Calculated properties

We ran PBE on hexagonal YPdAl (biaxial ε∥ = -1%, (11-20) plane) and found that its out-of-plane strain normal to (11-20) is 1.176 %.
When ordered Sn₀.₅Ge₀.₁Si₀.₄ in R3m (biaxial ε∥ = +1%, (11-20) plane) is calculated with PBEsol, the out-of-plane strain normal to (11-20) is -0.876 %.
We ran PBEsol on ordered ZnS₀.₇₅Se₀.₂₅ in P3m1 (biaxial ε∥ = +1.5%, (11-20) plane) and found that its out-of-plane strain normal to (11-20) is -1.190 %.
We ran PBE on TaNbC2 in P-6m2 (-2.4% biaxial strain in the (11-20) plane) and found that its out-of-plane strain normal to (11-20) is 1.562 %.
We ran PBE on ordered YSc₀.₅In₀.₅N₂ in R3m (biaxial ε∥ = +1%, (11-20) plane) and found that its out-of-plane strain normal to (11-20) is -0.551 %.
When InAl3P4 in P3m1 (+1% biaxial strain in the (11-20) plane) is calculated with PBE, the out-of-plane strain normal to (11-20) is -0.635 %.
When ordered Hf₀.₅Zr₁.₅MoN₃ in P-3m1 (biaxial ε∥ = +1%, (11-20) plane) is calculated with PBEsol, the out-of-plane strain normal to (11-20) is -0.720 %.
We ran PBEsol on LiNbO3-type LiTaO₃ (biaxial ε∥ = -1.2%, (11-20) plane) and found that its out-of-plane strain normal to (11-20) is 0.707 %.
We ran PBE on δ′-NbN in P63/mmc (-3% biaxial strain in the (11-20) plane) and found that its out-of-plane strain normal to (11-20) is 2.106 %.
When ScTaS₂ in P-3m1 (biaxial ε∥ = +3%, (11-20) plane) is calculated with PBE, the out-of-plane strain normal to (11-20) is -2.405 %.
We ran PBEsol on 6H-SiC (biaxial ε∥ = -1.2%, (11-20) plane) and found that its out-of-plane strain normal to (11-20) is 0.456 %.
When 2H-Au (biaxial ε∥ = -1.6%, (11-20) plane) is calculated with PBE, the out-of-plane strain normal to (11-20) is 2.603 %.
When lithium niobite (LiNbO₂) (biaxial ε∥ = -2%, (11-20) plane) is calculated with PBEsol, the out-of-plane strain normal to (11-20) is 0.786 %.
We ran PBEsol on ordered Ga₀.₅Al₀.₅N in R3m (biaxial ε∥ = +3%, (11-20) plane) and found that its out-of-plane strain normal to (11-20) is -1.390 %.
We ran PBE on AgCrSe2 in R3m (+3% biaxial strain in the (11-20) plane) and found that its out-of-plane strain normal to (11-20) is -2.670 %.
We ran PBEsol on wurtzite GaN (biaxial ε∥ = +0.8%, (11-20) plane) and found that its out-of-plane strain normal to (11-20) is -0.492 %.